DFT results

the IrCl(CO)₂···HI precursor complex on the gas-phase oxidative-addition pathway to IrHClI(CO)₂ (multiplicity = 1) was studied in ωB97X-D3(BJ), where its ΔS with respect to the free reactants at 298 K and 1 bar equals -141.5 J/(mol K) and its sum of Hirshfeld charges on the atoms of the first reactant equals -0.30 e.

Within ωB97X-D3(BJ), the product complex of the gas-phase protolysis Pt(MeCp)(CH3)3 + CH3CH2OH → Pt(CH3CH2O)(CH3)3 + MeCpH (singlet; MeCpH: 1-methylcyclopentadiene) is found to have a ΔS with respect to the free reactants at 298 K and 1 bar of -182.8 J/(mol K) and a sum of Hirshfeld charges on the atoms of the first reactant of 0.27 e.

Within ωB97X-D3(BJ), the entrance-channel complex of the gas-phase ZrH₂F₂ + AlH₃ → ZrH₃F + AlH₂F exchange reaction (multiplicity = 1) is found to have a ΔS with respect to the free reactants at 298 K and 1 bar of -144.7 J/(mol K), a Zr–Al distance for the extra bond between the two reactants of 2.66 Å, a MBO of the extra Zr–Al bond between the two reactants of 0.52, a Zr–H distance for the extra bond between the two reactants of 2.18 Å, a MBO of the extra Zr–H bond between the two reactants of 0.27 and a H–Al distance for the extra bond between the two reactants of 1.65 Å.

Within ωB97X-D3(BJ), the reactant complex of the gas-phase protolysis Ni(Me-amd)2 + N2H4 → Ni(Me-amd)(NH2NH) + HMe-amd (singlet; HMe-amd: N,N'-dimethylacetamidine, Me-amd: N,N'-dimethylacetamidinate) is found to have a ΔS with respect to the free reactants at 298 K and 1 bar of -175.9 J/(mol K) and a sum of Hirshfeld charges on the atoms of the first reactant of -0.16 e.

Within ωB97X-D3(BJ), an intermediate minimum on the potential energy surface for the gas-phase ligand exchange RhCl(CO)₂ + GeH₄ → RhH(CO)₂ + GeH₃Cl (on the singlet surface, with no reacting bonds present except the existing Rh–Cl and the new Rh–H) is found to have a ΔS with respect to the free reactants at 298 K and 1 bar of -141.9 J/(mol K), a Rh–Ge distance for the extra bond between the two reactants of 2.40 Å, a MBO of the extra Rh–Ge bond between the two reactants of 0.86 and a sum of Hirshfeld charges on the atoms of the first reactant of 0.03 e.

the reactant complex of the gas-phase reaction Mo(MeCp)(CO)2(NO) + SiH(OSiH3)3 → MoH(CO)2(NO) + Si(OSiH3)3(cyclo[C(CH3)CHCHCHCH]) (singlet; second reactant: a molecular model of a hydride; surface modeled: silica) was studied in ωB97X-D3(BJ), where its ΔS with respect to the free reactants at 298 K and 1 bar equals -188.7 J/(mol K) and its sum of Hirshfeld charges on the atoms of the first reactant equals 0.09 e.

an intermediate of the gas-phase ligand exchange CoCp2 + Al(CH3)3 → Co(CH3)Cp + Al(CH3)2Cp (doublet, before the old bond breaks but after the new one forms) was studied in ωB97X-D3(BJ), where its ΔS with respect to the free reactants at 298 K and 1 bar equals -191.5 J/(mol K), its Co–Al distance for the extra bond between the two reactants equals 2.66 Å, its MBO of the extra Co–Al bond between the two reactants equals 0.20, its sum of Hirshfeld charges on the atoms of the first reactant equals 0.12 e and its net unpaired spin population on the atoms from the first reactant equals 0.98.

Within ωB97X-D3(BJ), the product complex of the gas-phase abstraction Zn(CH3)2 + O → Zn(CH2)(CH3) + OH (triplet) (remark: a structure keeps a stray imaginary mode) is found to have a ΔS with respect to the free reactants at 298 K and 1 bar of -78.5 J/(mol K), a Zn–O distance for the extra bond between the two reactants of 1.80 Å, a MBO of the extra Zn–O bond between the two reactants of 0.95, a sum of Hirshfeld charges on the atoms of the first reactant of 0.47 e and a net unpaired spin population on the atoms from the first reactant of 1.98.

the reactant complex of the gas-phase oxidative addition MoHCp(CO)2 + H2O → MoH2Cp(OH)(CO)2 (singlet) was studied in ωB97X-D3(BJ), where its ΔS with respect to the free reactants at 298 K and 1 bar equals -139.3 J/(mol K) and its sum of Hirshfeld charges on the atoms of the first reactant equals -0.19 e.

the reactant complex of the gas-phase insertion Ti(N(CH3)2)2Cl2 + SiCl2 → Ti(N(CH3)2)2(SiCl3)Cl (multiplicity = 1) was studied in ωB97X-D3(BJ), where its ΔS with respect to the free reactants at 298 K and 1 bar equals -195.2 J/(mol K), its Ti···Cl separation in the shorter of the additional bonds joining the reactants equals 2.65 Å, its Mayer BO (Ti-Cl, shorter additional reactant–reactant bond) equals 0.39, its Ti–Cl bond length for the longer additional bond between the two reactants equals 2.71 Å, its bond order (Mayer) of the longer extra titanium–chlorine bond joining the two reactants equals 0.34 and its sum of Hirshfeld charges on the atoms of the first reactant equals -0.01 e.

the reactant complex of the gas-phase oxidative addition Rh(Me-amd)(CO)2 + Cl2 → Rh(Me-amd)Cl2(CO)2 (singlet; Me-amd: N,N'-dimethylacetamidinate) was studied in ωB97X-D3(BJ), where its ΔS with respect to the free reactants at 298 K and 1 bar equals -141.2 J/(mol K) and its sum of Hirshfeld charges on the atoms of the first reactant equals 0.08 e.

the gas-phase pre-insertion complex of MoI₄ and SiF₂ leading to Mo(SiF₂I)I₃ (multiplicity = 3) was studied in ωB97X-D3(BJ), where its ΔS with respect to the free reactants at 298 K and 1 bar equals -145.5 J/(mol K), its Mo–F distance for the extra bond between the two reactants equals 2.33 Å, its MBO of the extra Mo–F bond between the two reactants equals 0.19, its sum of Hirshfeld charges on the atoms of the first reactant equals 0.08 e and its net unpaired spin population on the atoms from the first reactant equals 1.96.

Within ωB97X-D3(BJ), an intermediate of the gas-phase reaction Hf(CH3)2Cp2 + Si(OH)3(Si(OH)3) → Hf(Si(OH)3)(CH3)Cp2 + Si(OH)3(CH3) (singlet, whose only reacting bonds are the old Si-Si and the new Si-C; second reactant: a molecular model of an oxygen vacancy, which is an Si-Si bond; surface modeled: silica) is found to have a ΔS with respect to the free reactants at 298 K and 1 bar of -223.9 J/(mol K), a Hf···O separation in the shorter of the additional bonds joining the reactants of 2.22 Å, a Mayer BO (Hf-O, shorter additional reactant–reactant bond) of 0.40, a Hf–O bond length for the longer additional bond between the two reactants of 2.23 Å, a bond order (Mayer) of the longer extra hafnium–oxygen bond joining the two reactants of 0.51 and a sum of Hirshfeld charges on the atoms of the first reactant of 0.12 e.

the reactant complex of the gas-phase oxidative addition RhCl(CO) + Cl2 → RhCl3(CO) (triplet) was studied in ωB97X-D3(BJ), where its ΔS with respect to the free reactants at 298 K and 1 bar equals -109.6 J/(mol K), its sum of Hirshfeld charges on the atoms of the first reactant equals -0.10 e and its net unpaired spin population on the atoms from the first reactant equals 1.92.

Within ωB97X-D3(BJ), an intermediate of the gas-phase protolysis RhClF5 + HCl → RhCl2F4 + HF (quartet, whose only reacting bonds are the old Rh-F and the new H-F, off the path) is found to have a ΔS with respect to the free reactants at 298 K and 1 bar of -125.9 J/(mol K), a F–Cl distance for the extra bond between the two reactants of 2.43 Å, a MBO of the extra F–Cl bond between the two reactants of 0.15, a sum of Hirshfeld charges on the atoms of the first reactant of -0.22 e and a net unpaired spin population on the atoms from the first reactant of 2.11.

the reactant-side complex (gas-phase protolysis, Ti(CH₃O)₂Cl₂ + CH₃OH → Ti(CH₃O)₃Cl + HCl) (multiplicity = 1) was studied in ωB97X-D3(BJ), where its ΔS with respect to the free reactants at 298 K and 1 bar equals -170.8 J/(mol K) and its sum of Hirshfeld charges on the atoms of the first reactant equals -0.20 e.

the reactant complex of the gas-phase oxidative addition CuI + CH3CH2I → Cu(C2H5)I2 (singlet) was studied in ωB97X-D3(BJ), where its ΔS with respect to the free reactants at 298 K and 1 bar equals -133.6 J/(mol K) and its sum of Hirshfeld charges on the atoms of the first reactant equals -0.25 e.

Within ωB97X-D3(BJ), the reactant complex of the gas-phase protolysis Ti(N(CH3)2)2Cl2 + N2H4 → Ti(N(CH3)2)(NH2NH)Cl2 + HN(CH3)2 (multiplicity = 1) is found to have a ΔS with respect to the free reactants at 298 K and 1 bar of -174.1 J/(mol K) and a sum of Hirshfeld charges on the atoms of the first reactant of -0.17 e.

the reactant complex (RC) for the abstraction Ta(CH₃)₃Cl₂(g) + CH₃(g) → Ta(CH₃)₃Cl(g) + CH₃Cl(g) (S = 1/2) was studied in ωB97X-D3(BJ), where its ΔS with respect to the free reactants at 298 K and 1 bar equals -124.3 J/(mol K), its Ta–C distance for the extra bond between the two reactants equals 3.05 Å, its MBO of the extra Ta–C bond between the two reactants equals 0.24, its sum of Hirshfeld charges on the atoms of the first reactant equals -0.10 e and its net unpaired spin population on the atoms from the first reactant equals 0.14.

Within ωB97X-D3(BJ), the product complex of the gas-phase ligand exchange Co(Me-amd)2 + AlH3 → CoH(Me-amd) + AlH2(Me-amd) (quartet; Me-amd: N,N'-dimethylacetamidinate) is found to have a ΔS with respect to the free reactants at 298 K and 1 bar of -189.2 J/(mol K), a Co–Al distance for the extra bond between the two reactants of 2.66 Å, a MBO of the extra Co–Al bond between the two reactants of 0.23, a Co–H distance for the extra bond between the two reactants of 1.75 Å, a MBO of the extra Co–H bond between the two reactants of 0.35 and a N–Al distance for the extra bond between the two reactants of 1.89 Å.

the product complex of the gas-phase protolysis Nb(CH3O)5 + HCl → Nb(CH3O)4Cl + CH3OH (singlet) was studied in ωB97X-D3(BJ), where its ΔS with respect to the free reactants at 298 K and 1 bar equals -150.0 J/(mol K) and its sum of Hirshfeld charges on the atoms of the first reactant equals 0.16 e.

the entrance-channel complex of the gas-phase ScBr₃ + SiH₂Cl₂ → ScHBr₂ + SiHBrCl₂ exchange reaction (multiplicity = 1) was studied in ωB97X-D3(BJ), where its ΔS with respect to the free reactants at 298 K and 1 bar equals -152.9 J/(mol K), its Sc–Cl distance for the extra bond between the two reactants equals 2.56 Å, its MBO of the extra Sc–Cl bond between the two reactants equals 0.42 and its sum of Hirshfeld charges on the atoms of the first reactant equals -0.25 e.

Within ωB97X-D3(BJ), the reactant complex of the gas-phase protolysis TaH3Cp2 + HCOOH → TaH3(HCOO)Cp + CpH (singlet) is found to have a ΔS with respect to the free reactants at 298 K and 1 bar of -153.5 J/(mol K) and a sum of Hirshfeld charges on the atoms of the first reactant of 0.07 e.

Within ωB97X-D3(BJ), the product complex of the gas-phase protolysis Ta((CH3)3CN)(N(CH3)2)3 + (CH3)2NNH2 → Ta(CH3N(CH3)NH)((CH3)3CN)(N(CH3)2)2 + HN(CH3)2 (singlet) is found to have a ΔS with respect to the free reactants at 298 K and 1 bar of -198.9 J/(mol K) and a sum of Hirshfeld charges on the atoms of the first reactant of 0.07 e.